Calculated properties

Hf2ZrS3Se3, neutral S-on-Se antisite (next to 1 Hf and 2 Zr) in a sheet, 27-atom cell
functional: PBE
ionization potential: 5.9 eV

tetradymite (Bi2Te2S) (space group R-3m), sheet, 2 layers
functional: r2SCAN
ionization potential: 5.4 eV

BiSbSe3, sheet
functional: BLYP+D3
ionization potential: 5.4 eV

trigonal Sn3SeTe2(11-20) surface (space group P-3m1), 8.7 Å thin film
functional: PBE+rVV10L
ionization potential: 4.5 eV

In5GaSe6, sheet
functional: AM05
remark: doubtful
ionization potential: 5.8 eV

tetragonal ordered Cd0.6Hg0.4Te(100) surface (space group I-4m2), 6.9 Å thin film
functional: PBE+D4
ionization potential: 5.0 eV

trigonal SnGe2SeTe2(11-20) surface (space group P3m1), 4.2 Å thin film
functional: PBE
ionization potential: 4.5 eV

MgSnCTe (space group R3m), (11-20) surface, 3.9 Å film
functional: PBE
ionization potential: 4.9 eV